Relaxed structures from a DFT study of a Si dangling bond (backed by three N) near the interface of Si3N4 on the polar faces of Al0.25Ga0.75N

They can include metastable forms and reference structures, such as a clean host or a free molecule. Learned potentials proposed many of the starting structures, and made any amorphous part.

A reaction's end (Al20Ga55H23N147Si50, net moment 1 μB), relaxed in r2SCAN:
295
Lattice="11.4786 0 0 -0.4415 11.4701 0 -0.3003 -0.2072 23.7841" pbc="T T T"
H 7.264 10.335 0.009
N 10.204 1.196 0.471
N 0.051 6.628 0.527
N 9.186 4.403 0.68
N 6.998 1.98 0.764
N 3.844 2.715 0.822
N 0.759 3.516 0.834
N 6.095 5.025 0.759
N 2.131 8.9 0.825
N 10.568 9.681 0.806
N 4.312 11.079 0.77
N 1.642 0.417 0.927
N 3.109 5.807 0.921
N 8.311 7.37 0.905
N 5.25 8.042 0.893
N 7.474 10.424 0.993
Ga 8.746 2.495 1.245
Ga 10.147 7.858 1.322
Al 9.255 10.967 1.307
Ga 6.543 0.281 1.421
Ga 3.363 0.894 1.43
Al 0.412 1.676 1.353
Ga 5.698 3.185 1.395
Ga 2.59 4.1 1.447
Ga 10.963 4.87 1.397
Ga 7.843 5.573 1.438
Al 4.768 6.272 1.44
Ga 1.801 7.05 1.364
Al 0.846 10.19 1.402
Ga 6.992 8.633 1.53
Ga 3.907 9.33 1.486
N 8.794 2.521 3.243
N 9.232 10.943 3.219
N 0.362 1.759 3.262
N 5.668 3.328 3.345
N 10.971 4.852 3.303
N 10.108 7.848 3.277
N 0.865 10.082 3.309
N 6.532 0.215 3.361
N 3.494 0.962 3.37
N 2.581 4.064 3.389
N 7.83 5.554 3.356
N 4.828 6.336 3.357
N 1.74 7.119 3.354
N 6.952 8.62 3.435
N 3.901 9.327 3.406
Ga 1.688 0.451 3.915
Ga 10.101 1.247 3.936
Ga 7.002 2.021 3.93
Ga 9.207 4.293 3.945
Al 3.045 5.837 3.918
Ga 10.551 9.656 3.922
Ga 3.907 2.762 3.979
Ga 0.81 3.524 3.959
Al 6.091 5.065 3.965
Ga -0.028 6.617 3.984
Ga 8.337 7.351 3.967
Al 5.221 8.087 4.003
Al 2.141 8.863 3.985
Ga 7.46 10.441 3.962
Ga 4.348 11.151 4.024
N 6.109 5.059 5.846
N 2.999 5.859 5.835
N 1.694 0.472 5.88
N 10.097 1.241 5.883
N 6.99 1.972 5.891
N 3.898 2.765 5.915
N 0.776 3.558 5.908
N 9.256 4.312 5.889
N -0.029 6.572 5.931
N 8.339 7.376 5.898
N 5.195 8.148 5.877
N 2.167 8.865 5.882
N 10.537 9.664 5.869
N 7.425 10.469 5.909
N 4.372 11.144 5.969
Al 6.549 0.229 6.524
Ga 0.385 1.752 6.549
Ga 8.762 2.513 6.511
Ga 5.672 3.275 6.528
Ga 2.572 4.065 6.513
Al 10.984 4.815 6.517
Ga 7.879 5.574 6.487
Ga 4.774 6.34 6.505
Al 1.722 7.111 6.485
Ga 10.114 7.887 6.527
Ga 6.979 8.658 6.499
Al 3.895 9.382 6.514
Ga 0.834 10.156 6.541
Ga 9.213 10.93 6.537
Ga 3.455 0.979 6.553
N 6.537 0.239 8.42
N 8.754 2.522 8.449
N 10.989 4.809 8.412
N 7.835 5.578 8.416
N 1.724 7.117 8.371
N 6.948 8.647 8.439
N 3.921 9.354 8.4
N 3.42 1.022 8.505
N 0.413 1.719 8.512
N 5.634 3.31 8.477
N 2.61 4.026 8.466
N 4.823 6.349 8.454
N 10.106 7.929 8.466
N 0.846 10.206 8.507
N 9.213 10.934 8.485
Ga 9.195 4.33 9.029
Al 6.107 5.07 9.025
Ga -0.038 6.621 9.023
Ga 8.315 7.381 9.016
Al 5.221 8.122 9.023
Ga 10.085 1.256 9.106
Ga 6.975 2.018 9.1
Al 3.9 2.778 9.092
Ga 0.843 3.534 9.123
Ga 3.021 5.834 9.076
Ga 2.157 8.878 9.107
Ga 7.425 10.434 9.08
Ga 4.311 11.162 9.058
Al 1.715 0.472 9.15
Ga 10.559 9.712 9.184
N 6.127 5.079 10.893
N -0.017 6.662 10.947
N 8.345 7.409 10.928
N 5.211 8.142 10.909
N 10.061 1.318 11.048
N 3.902 2.79 10.975
N 9.185 4.333 10.956
N 2.963 5.863 11.015
N 7.427 10.444 11.033
N 4.259 11.09 10.987
N 1.669 0.468 11.059
N 7.028 2.007 11.066
N 0.813 3.511 11.118
N 2.183 8.83 11.077
N 10.556 9.771 11.201
Ga 10.966 4.882 11.515
Ga 4.78 6.326 11.534
Ga 6.451 0.195 11.614
Al 0.349 1.72 11.637
Al 8.772 2.595 11.584
Ga 5.668 3.307 11.622
Ga 7.845 5.645 11.574
Ga 10.101 7.922 11.601
Ga 6.986 8.635 11.56
Al 3.93 9.321 11.604
Ga 3.457 1.001 11.7
Al 1.677 7.088 11.666
Ga 9.126 11.045 11.748
Ga 2.61 4.07 11.76
Ga 0.94 10.142 11.85
H 0.237 1.503 13.215
H 3.648 1.085 13.273
N 8.952 2.944 13.4
N 10.795 5.21 13.448
N 4.909 6.258 13.437
N 5.644 11.327 13.435
N 5.642 3.499 13.532
N 8.072 5.78 13.505
N 1.403 7.158 13.543
N 9.998 7.829 13.503
N 6.997 8.323 13.46
N 2.944 4.302 13.631
N 4.047 8.787 13.57
N 9.028 -0.019 13.786
H 6.6 3.693 13.815
N 1.543 9.826 13.815
H -0.014 4.536 13.859
Si 9.154 4.568 13.928
H 4.227 9.74 13.931
Si 8.399 7.423 13.995
Si 5.469 7.715 14.025
Si 4.565 4.737 14.119
Si -0.203 6.845 14.105
H 0.432 2.629 14.267
Si 2.387 8.358 14.304
H 9.33 10.959 14.33
Si 5.508 1.202 14.469
Si 6.963 11.139 14.481
Si 8.809 1.698 14.557
N 0.548 3.37 14.974
N 7.242 1.328 15.123
Si 2.181 3.865 15.074
Si 0.865 10.58 15.112
N 1.483 0.776 15.396
N 9.222 4.336 15.609
N 10.642 10.609 15.557
N 3.326 2.667 15.675
N 8.458 7.808 15.733
N 10.072 1.82 15.778
N 5.695 7.649 15.75
N 6.597 10.162 15.822
N 4.597 0.31 15.865
N 4.678 4.8 15.886
N -0.373 6.78 15.868
Si 10.627 3.431 16.008
N 2.81 8.035 16.009
Si -0.134 0.778 16.144
Si 2.997 1.11 16.156
N 1.952 5.224 16.227
H 9.214 5.171 16.179
Si 7.042 8.591 16.293
H 7.107 5.934 16.483
Si 4.52 3.276 16.738
Si 4.366 7.901 16.742
H 6.412 1.992 16.848
Si 9.826 7.574 16.75
N 1.283 9.998 16.759
Si 5.246 10.796 16.818
Si 3.442 5.337 17.023
Si 0.517 5.729 16.991
Si -0.363 10.175 17.167
H 6.808 4.561 17.341
N 6.856 5.584 17.411
N 5.734 2.367 17.525
N -0.386 4.179 17.46
H 5.88 5.891 17.546
Si 2.513 9.144 17.456
N 4.264 9.492 17.462
N 2.571 1.316 17.801
N 10.308 8.888 17.811
N -0.151 0.284 17.877
N 9.443 6.407 17.949
N 4.132 6.62 17.929
N 6.858 0.088 18.041
N 3.518 3.949 18.011
N 7.095 8.718 18.015
H 2.002 0.593 18.213
N 0.645 6.729 18.43
H 8.81 2.117 18.455
Si 8.051 5.934 18.726
Si 7.381 10.331 18.739
Si 2.681 2.703 18.773
Si 10.141 3.838 18.925
Si 5.921 1.26 18.985
N 9.673 2.172 18.992
Si 10.626 6.494 19.233
N 2.115 8.825 19.199
Si 10.372 0.647 19.293
N 8.437 4.392 19.285
N 8.981 10.636 19.382
Si 10.118 9.269 19.51
Si 6.499 8.109 19.578
Si 4.287 6.249 19.685
N 4.982 -0.083 19.802
N 1.318 3.006 19.825
Si 1.63 7.247 19.796
N 10.987 4.96 19.93
N 3.833 2.281 19.956
N 5.454 4.879 19.994
N 2.59 5.834 20.126
N 7.496 6.829 20.077
N 4.899 7.889 20.134
N 6.416 2.452 20.21
N 9.911 7.736 20.174
N 6.641 9.728 20.174
Si 7.152 3.992 20.332
N 2.149 0.297 20.372
Si 1.728 10.043 20.443
Si 1.166 4.629 20.48
N -0.02 9.861 20.468
Si 3.783 0.728 20.642
Si 4.91 3.354 20.59
Si 4.783 9.725 20.657
Si 1.137 1.575 20.913
N 10.998 0.91 21.009
H -0.379 10.675 20.985
Si 8.711 7.342 21.327
N 0.723 7.342 21.405
H 0.193 8.214 21.369
N 3.147 9.858 21.535
Si 7.266 10.073 21.772
N 8.379 0.257 22.021
N 7.359 4.29 22.052
N 4.519 3.636 22.246
N 0.799 4.813 22.188
N 9.56 6.001 22.205
N 8.202 8.711 22.161
N 4.086 0.933 22.319
N 5.538 10.134 22.258
H 7.581 0.791 22.387
Si 9.818 1.238 22.383
N 1.68 2.283 22.393
N 10.121 3.022 22.372
H 5.494 6.122 22.37
Si -0.145 6.223 22.5
Si 8.973 4.383 22.697
Si 5.77 4.735 22.797
Si 4.059 10.821 22.81
Si 3.435 2.403 22.89
Si 0.384 3.335 22.898
H 1.91 8.674 23.588
H 10.223 9.453 23.566
H 7.949 7.325 23.679
H 4.977 7.896 23.657

A reaction's end (Al20Ga55H23N147Si50, net moment 1 μB), relaxed in r2SCAN:
295
Lattice="11.4786 0 0 -0.4415 11.4701 0 -0.3003 -0.2072 23.7841" pbc="T T T"
H 7.278 10.32 0.015
N 10.206 1.202 0.476
N 0.055 6.632 0.543
N 9.189 4.409 0.688
N 7.001 1.982 0.781
N 3.845 2.713 0.836
N 0.761 3.52 0.844
N 6.096 5.027 0.773
N 2.135 8.899 0.835
N 10.571 9.681 0.815
N 4.315 11.079 0.77
N 1.645 0.417 0.942
N 3.111 5.805 0.946
N 8.312 7.37 0.915
N 5.252 8.042 0.906
N 7.476 10.424 1
Ga 8.752 2.498 1.242
Ga 10.149 7.858 1.326
Al 9.257 10.968 1.307
Ga 6.545 0.279 1.419
Ga 3.369 0.891 1.433
Al 0.413 1.678 1.355
Ga 5.699 3.188 1.4
Ga 10.965 4.874 1.402
Ga 7.844 5.572 1.444
Ga 1.802 7.05 1.373
Al 0.847 10.187 1.406
Ga 2.59 4.096 1.455
Al 4.772 6.271 1.45
Ga 6.995 8.634 1.536
Ga 3.911 9.331 1.489
N 9.234 10.938 3.226
N 0.364 1.755 3.269
N 8.797 2.516 3.251
N 10.973 4.847 3.312
N 10.109 7.843 3.287
N 0.867 10.076 3.317
N 6.534 0.208 3.366
N 3.498 0.955 3.379
N 5.669 3.322 3.356
N 2.583 4.056 3.402
N 7.832 5.548 3.366
N 4.831 6.33 3.371
N 1.743 7.113 3.369
N 6.955 8.614 3.445
N 3.904 9.321 3.414
Ga 1.691 0.445 3.913
Ga 10.104 1.242 3.938
Ga 7.005 2.014 3.928
Ga 9.209 4.287 3.949
Al 3.049 5.83 3.921
Ga 10.553 9.65 3.923
Ga 3.909 2.754 3.984
Ga 0.812 3.518 3.963
Al 6.094 5.058 3.971
Ga -0.026 6.611 3.988
Ga 8.339 7.344 3.972
Al 5.223 8.08 4.009
Al 2.143 8.857 3.99
Ga 7.462 10.435 3.963
Ga 4.351 11.144 4.028
N 3.003 5.845 5.846
N 1.697 0.461 5.886
N 10.101 1.229 5.89
N 6.993 1.959 5.899
N 3.9 2.752 5.926
N 0.779 3.545 5.917
N 9.257 4.301 5.898
N 6.111 5.044 5.856
N -0.027 6.56 5.938
N 8.34 7.361 5.908
N 5.196 8.131 5.888
N 2.168 8.854 5.892
N 10.54 9.653 5.875
N 7.427 10.457 5.915
N 4.374 11.131 5.98
Al 6.552 0.215 6.526
Ga 8.766 2.501 6.51
Ga 5.674 3.26 6.53
Ga 2.574 4.053 6.518
Al 10.986 4.804 6.518
Ga 7.878 5.559 6.494
Ga 4.779 6.321 6.513
Al 1.725 7.097 6.486
Ga 10.117 7.876 6.527
Ga 6.981 8.645 6.499
Al 3.897 9.367 6.518
Ga 0.835 10.147 6.543
Ga 9.215 10.918 6.538
Ga 3.457 0.965 6.556
Ga 0.389 1.739 6.553
N 6.54 0.219 8.43
N 10.993 4.793 8.414
N 7.829 5.555 8.43
N 1.728 7.099 8.375
N 6.948 8.628 8.443
N 3.924 9.331 8.407
N 3.423 1.003 8.518
N 0.419 1.702 8.523
N 8.76 2.505 8.452
N 5.634 3.286 8.488
N 2.613 4.008 8.479
N 4.83 6.317 8.471
N 10.108 7.913 8.468
N 0.848 10.194 8.515
N 9.214 10.917 8.489
Ga 9.201 4.314 9.028
Al 6.109 5.035 9.046
Ga -0.037 6.606 9.021
Ga 8.317 7.361 9.011
Al 5.224 8.093 9.022
Ga 10.089 1.238 9.106
Ga 6.984 2.001 9.089
Al 3.9 2.758 9.095
Ga 0.842 3.518 9.125
Ga 3.022 5.817 9.082
Ga 2.155 8.86 9.105
Ga 7.43 10.411 9.078
Ga 4.311 11.137 9.057
Al 1.719 0.455 9.162
Ga 10.561 9.695 9.184
N 6.128 5.005 10.941
N -0.018 6.646 10.944
N 8.344 7.382 10.92
N 5.211 8.092 10.909
N 3.901 2.766 10.993
N 9.194 4.317 10.953
N 2.963 5.845 11.028
N 7.43 10.416 11.04
N 4.262 11.054 10.995
N 1.686 0.456 11.085
N 10.067 1.3 11.051
N 7.04 1.986 11.062
N 0.815 3.496 11.124
N 2.177 8.81 11.072
N 10.557 9.757 11.204
Ga 10.969 4.871 11.521
Ga 4.781 6.278 11.545
Ga 6.462 0.172 11.582
Al 0.351 1.707 11.647
Al 8.786 2.583 11.582
Ga 5.667 3.232 11.626
Ga 7.859 5.623 11.582
Ga 10.098 7.904 11.6
Ga 6.984 8.601 11.555
Al 3.926 9.274 11.594
Ga 3.474 0.971 11.703
Al 1.668 7.075 11.669
Ga 9.13 11.029 11.75
Ga 2.599 4.059 11.766
Ga 0.941 10.122 11.862
H 0.227 1.498 13.224
H 3.71 1.124 13.281
N 6.083 0.012 13.412
N 8.948 2.952 13.392
N 10.797 5.21 13.447
N 4.997 6.123 13.445
N 6.979 8.29 13.443
N 8.073 5.774 13.502
N 1.389 7.16 13.539
N 9.988 7.825 13.494
N 4.049 8.709 13.536
N 2.934 4.282 13.638
N 5.555 3.149 13.714
N 9.019 0 13.796
N 1.562 9.839 13.807
H -0.017 4.539 13.87
Si 9.158 4.575 13.93
H 4.252 9.643 13.933
H 6.521 3.408 13.952
Si 8.392 7.421 14.005
Si 5.477 7.639 14.024
Si -0.215 6.85 14.115
Si 4.53 4.669 14.192
H 0.428 2.631 14.285
Si 2.377 8.354 14.303
H 9.313 10.969 14.348
Si 5.596 1.347 14.44
Si 6.949 11.188 14.47
Si 8.836 1.722 14.564
N 0.54 3.375 14.987
N 7.254 1.386 15.129
Si 2.156 3.895 15.098
Si 0.882 10.601 15.106
N 1.51 0.801 15.377
N 10.657 10.641 15.537
N 9.245 4.35 15.602
N 3.348 2.733 15.688
N 5.672 7.689 15.731
N 8.452 7.844 15.721
N 4.652 0.47 15.766
N 10.083 1.835 15.781
N 6.586 10.192 15.78
H 7.134 3.905 15.886
N 4.648 4.85 15.925
N -0.393 6.801 15.868
Si 10.63 3.449 16.037
N 2.798 8.055 15.987
Si -0.113 0.801 16.142
Si 3.01 1.173 16.137
H 9.091 5.135 16.219
N 1.914 5.251 16.215
Si 7.031 8.61 16.29
H 6.802 6.014 16.645
Si 4.355 7.927 16.737
N 1.279 10.018 16.746
Si 4.505 3.347 16.816
Si 9.801 7.587 16.76
Si 5.266 10.871 16.776
H 6.405 2.094 16.931
Si 3.385 5.404 17.041
Si 0.487 5.756 17.002
Si -0.368 10.193 17.155
Si 2.506 9.164 17.449
N 4.242 9.577 17.377
N 11.089 4.199 17.48
N 5.668 2.382 17.581
N 6.725 5.928 17.645
N 2.589 1.351 17.787
N 10.297 8.916 17.803
N -0.139 0.309 17.866
H 6.042 5.222 17.855
N 3.965 6.717 17.946
N 6.853 0.137 18.031
N 3.469 4.011 18.04
N 9.441 6.427 17.962
N 7.107 8.801 17.995
H 2.027 0.617 18.19
N 0.637 6.757 18.432
H 8.778 2.151 18.53
Si 8.011 5.955 18.712
Si 7.376 10.377 18.74
Si 2.675 2.728 18.794
Si 10.121 3.873 18.949
Si 5.906 1.285 19.01
N 9.681 2.199 18.994
Si 10.614 6.522 19.24
N 2.117 8.856 19.191
Si 10.38 0.675 19.29
N 8.444 4.419 19.311
N 8.986 10.674 19.375
Si 6.528 8.103 19.529
Si 10.119 9.298 19.508
Si 4.279 6.283 19.666
N 4.99 -0.069 19.81
N 1.32 3.025 19.843
Si 1.631 7.27 19.792
N 10.994 4.99 19.942
N 3.844 2.297 19.958
N 5.435 4.904 20.018
N 2.584 5.859 20.149
N 7.536 6.866 20.117
N 4.916 7.916 20.098
N 6.418 2.475 20.234
N 9.932 7.772 20.186
N 6.654 9.738 20.17
Si 7.152 4.023 20.336
N 2.156 0.321 20.369
Si 1.732 10.065 20.438
Si 1.171 4.659 20.492
N -0.014 9.893 20.457
Si 3.79 0.74 20.649
Si 4.91 3.375 20.609
Si 4.807 9.725 20.65
Si 1.142 1.592 20.922
N 11.004 0.932 21.012
H -0.374 10.702 20.981
Si 8.719 7.381 21.334
N 0.73 7.368 21.419
H 0.188 8.232 21.379
N 3.155 9.87 21.528
Si 7.279 10.089 21.766
N 8.379 0.284 22.014
N 7.355 4.315 22.065
N 0.803 4.829 22.203
N 9.567 6.027 22.221
N 8.238 8.757 22.186
N 4.088 0.941 22.328
N 4.517 3.645 22.267
N 5.548 10.141 22.259
H 7.573 0.826 22.351
Si 9.818 1.257 22.378
N 1.682 2.292 22.407
N 10.122 3.039 22.381
H 5.478 6.138 22.395
Si -0.141 6.241 22.505
Si 8.974 4.408 22.699
Si 5.768 4.75 22.806
Si 4.065 10.822 22.804
Si 3.437 2.409 22.901
Si 0.385 3.35 22.905
H 1.91 8.669 23.597
H 10.212 9.449 23.575
H 7.954 7.322 23.688
H 4.981 7.892 23.669

A reaction's end (Al20Ga55H23N147Si50, net moment 1 μB), relaxed in r2SCAN:
295
Lattice="11.4786 0 0 -0.4415 11.4701 0 -0.3003 -0.2072 23.7841" pbc="T T T"
H 7.263 10.336 0.013
N 10.202 1.197 0.475
N 0.048 6.629 0.53
N 9.184 4.404 0.684
N 6.996 1.981 0.768
N 3.841 2.715 0.826
N 0.757 3.517 0.838
N 6.093 5.025 0.763
N 2.129 8.901 0.829
N 10.566 9.682 0.809
N 4.31 11.08 0.774
N 1.64 0.418 0.931
N 3.107 5.808 0.925
N 8.308 7.37 0.909
N 5.248 8.044 0.897
N 7.472 10.425 0.996
Ga 8.744 2.496 1.249
Ga 10.145 7.859 1.326
Al 9.253 10.968 1.311
Ga 6.541 0.282 1.425
Ga 3.361 0.895 1.434
Al 0.41 1.677 1.357
Ga 5.696 3.186 1.399
Ga 10.961 4.871 1.401
Ga 7.841 5.574 1.442
Al 4.766 6.273 1.443
Ga 1.799 7.051 1.368
Al 0.844 10.191 1.406
Ga 2.588 4.101 1.45
Ga 6.99 8.634 1.534
Ga 3.905 9.331 1.49
N 8.792 2.522 3.246
N 9.23 10.944 3.223
N 0.36 1.76 3.266
N 5.666 3.329 3.348
N 10.969 4.853 3.306
N 10.106 7.849 3.281
N 0.863 10.083 3.313
N 6.53 0.215 3.365
N 3.492 0.963 3.374
N 2.579 4.065 3.393
N 7.828 5.555 3.36
N 4.826 6.337 3.361
N 1.738 7.119 3.358
N 6.95 8.621 3.438
N 3.899 9.328 3.41
Ga 1.686 0.452 3.919
Ga 10.099 1.248 3.94
Ga 7 2.022 3.933
Ga 9.205 4.294 3.949
Al 3.043 5.838 3.921
Ga 10.549 9.657 3.925
Ga 3.905 2.763 3.983
Ga 0.808 3.525 3.963
Al 6.089 5.066 3.969
Ga -0.03 6.618 3.988
Ga 8.335 7.352 3.97
Al 5.218 8.088 4.006
Al 2.139 8.864 3.989
Ga 7.457 10.442 3.966
Ga 4.346 11.152 4.028
N 6.107 5.06 5.85
N 2.996 5.86 5.839
N 1.692 0.473 5.883
N 10.094 1.241 5.887
N 6.988 1.973 5.894
N 3.896 2.766 5.918
N 0.774 3.559 5.911
N 9.253 4.313 5.893
N -0.031 6.572 5.934
N 8.337 7.377 5.902
N 5.192 8.148 5.881
N 2.164 8.866 5.886
N 10.535 9.665 5.873
N 7.422 10.47 5.912
N 4.37 11.145 5.973
Al 6.547 0.23 6.528
Ga 8.76 2.514 6.515
Ga 5.67 3.276 6.532
Ga 2.569 4.066 6.517
Al 10.982 4.816 6.521
Ga 7.877 5.574 6.491
Ga 4.772 6.341 6.508
Al 1.72 7.111 6.489
Ga 10.112 7.888 6.531
Ga 6.977 8.659 6.502
Al 3.893 9.383 6.518
Ga 0.831 10.157 6.545
Ga 9.211 10.93 6.541
Ga 3.453 0.98 6.557
Ga 0.383 1.752 6.553
N 6.535 0.24 8.424
N 10.987 4.81 8.415
N 7.833 5.579 8.419
N 1.721 7.118 8.375
N 6.946 8.648 8.443
N 3.918 9.355 8.403
N 3.418 1.023 8.509
N 0.411 1.72 8.516
N 8.752 2.523 8.452
N 5.632 3.311 8.481
N 2.607 4.027 8.47
N 4.82 6.35 8.457
N 10.104 7.929 8.47
N 0.843 10.207 8.511
N 9.21 10.934 8.488
Ga 9.193 4.331 9.033
Al 6.105 5.071 9.028
Ga -0.041 6.622 9.027
Ga 8.313 7.382 9.02
Al 5.219 8.123 9.027
Ga 10.082 1.257 9.11
Ga 6.973 2.019 9.104
Al 3.898 2.779 9.096
Ga 0.84 3.535 9.127
Ga 3.019 5.835 9.08
Ga 2.155 8.879 9.111
Ga 7.422 10.435 9.084
Ga 4.308 11.163 9.062
Al 1.713 0.472 9.154
Ga 10.557 9.712 9.187
N 6.125 5.08 10.896
N 8.343 7.409 10.932
N 5.209 8.142 10.912
N 3.899 2.791 10.979
N 9.183 4.333 10.96
N 2.961 5.864 11.019
N -0.02 6.662 10.951
N 7.424 10.445 11.037
N 4.257 11.091 10.991
N 1.666 0.469 11.063
N 10.058 1.319 11.051
N 7.026 2.008 11.069
N 0.811 3.512 11.122
N 2.181 8.831 11.081
N 10.553 9.772 11.205
Ga 10.964 4.882 11.519
Ga 4.777 6.327 11.537
Ga 6.449 0.196 11.618
Al 0.346 1.721 11.641
Al 8.77 2.596 11.588
Ga 5.665 3.308 11.626
Ga 7.843 5.645 11.578
Ga 10.099 7.922 11.605
Ga 6.984 8.636 11.563
Al 3.928 9.322 11.608
Ga 3.455 1.002 11.704
Al 1.675 7.088 11.67
Ga 2.608 4.071 11.764
Ga 9.124 11.046 11.751
Ga 0.938 10.143 11.854
H 0.234 1.503 13.219
H 3.642 1.086 13.276
N 8.95 2.945 13.404
N 4.907 6.259 13.441
N 5.642 11.327 13.439
N 5.641 3.501 13.535
N 10.794 5.211 13.452
N 8.071 5.78 13.509
N 1.401 7.159 13.547
N 9.996 7.83 13.507
N 6.995 8.323 13.463
N 2.942 4.303 13.635
N 4.045 8.788 13.574
N 9.026 -0.018 13.79
H 6.599 3.696 13.817
N 1.541 9.827 13.819
H -0.016 4.538 13.863
Si 9.153 4.569 13.932
H 4.225 9.741 13.936
Si 8.397 7.424 13.999
Si 5.467 7.716 14.029
Si 4.563 4.738 14.123
Si -0.205 6.846 14.109
H 0.43 2.629 14.27
Si 2.385 8.359 14.308
H 9.328 10.959 14.333
Si 5.506 1.202 14.472
Si 6.96 11.14 14.485
Si 8.806 1.698 14.561
N 0.546 3.37 14.978
N 7.24 1.328 15.126
Si 2.179 3.865 15.078
Si 0.863 10.581 15.116
N 1.482 0.776 15.4
N 9.22 4.337 15.613
N 10.64 10.609 15.561
N 3.325 2.668 15.679
N 8.457 7.809 15.736
N 10.069 1.82 15.782
N 5.693 7.649 15.754
N 6.595 10.162 15.825
N 4.595 0.31 15.869
N 4.676 4.801 15.889
N -0.375 6.78 15.872
Si 10.625 3.432 16.012
N 2.808 8.035 16.013
Si -0.135 0.779 16.148
Si 2.995 1.111 16.16
N 1.95 5.225 16.23
H 9.213 5.173 16.182
Si 7.04 8.592 16.297
H 7.105 5.935 16.485
Si 4.519 3.277 16.742
Si 4.364 7.901 16.746
Si 9.825 7.575 16.754
N 1.281 9.999 16.762
Si 5.245 10.796 16.822
H 6.409 1.991 16.851
Si 3.44 5.338 17.026
Si 0.515 5.73 16.995
Si -0.365 10.175 17.171
H 6.808 4.561 17.342
N 6.855 5.584 17.413
N 5.732 2.368 17.529
N -0.388 4.18 17.464
H 5.878 5.889 17.548
Si 2.511 9.145 17.459
N 4.262 9.492 17.466
N 2.569 1.317 17.805
N 10.306 8.889 17.815
N -0.153 0.284 17.881
N 4.13 6.621 17.933
N 6.857 0.089 18.045
N 3.517 3.95 18.014
N 9.442 6.408 17.952
N 7.094 8.719 18.019
H 2.002 0.593 18.217
N 0.643 6.73 18.434
H 8.809 2.117 18.458
Si 8.049 5.935 18.729
Si 7.379 10.332 18.742
Si 2.679 2.704 18.777
Si 10.139 3.838 18.929
Si 5.92 1.261 18.988
N 9.671 2.173 18.996
Si 10.624 6.495 19.237
N 2.113 8.826 19.203
Si 10.371 0.648 19.297
N 8.435 4.392 19.288
N 8.98 10.637 19.386
Si 10.116 9.27 19.514
Si 6.497 8.109 19.581
Si 4.285 6.25 19.689
N 4.98 -0.082 19.806
N 1.315 3.007 19.828
Si 1.628 7.248 19.8
N 10.985 4.96 19.934
N 3.83 2.283 19.961
N 5.452 4.88 19.998
N 2.588 5.835 20.13
N 7.494 6.83 20.08
N 4.897 7.89 20.137
N 6.414 2.453 20.213
N 9.909 7.737 20.178
N 6.639 9.729 20.178
Si 7.15 3.993 20.336
N 2.147 0.298 20.376
Si 1.726 10.044 20.447
Si 1.164 4.63 20.484
N -0.022 9.861 20.472
Si 3.782 0.729 20.646
Si 4.908 3.355 20.594
Si 4.781 9.726 20.66
Si 1.135 1.576 20.916
N 10.996 0.911 21.012
H -0.381 10.675 20.989
Si 8.709 7.342 21.331
N 0.721 7.343 21.409
H 0.191 8.214 21.373
N 3.146 9.859 21.538
Si 7.264 10.073 21.776
N 8.377 0.257 22.025
N 7.357 4.291 22.055
N 4.517 3.637 22.25
N 0.797 4.814 22.192
N 9.558 6.001 22.209
N 8.199 8.711 22.164
N 4.084 0.934 22.323
N 5.536 10.135 22.262
H 7.579 0.792 22.391
Si 9.816 1.239 22.387
N 1.679 2.284 22.396
N 10.119 3.022 22.376
H 5.493 6.123 22.374
Si -0.147 6.223 22.504
Si 8.971 4.383 22.701
Si 5.768 4.736 22.801
Si 4.057 10.821 22.814
Si 3.434 2.404 22.893
Si 0.382 3.336 22.902
H 1.907 8.675 23.592
H 10.221 9.454 23.569
H 7.947 7.326 23.683
H 4.975 7.897 23.661
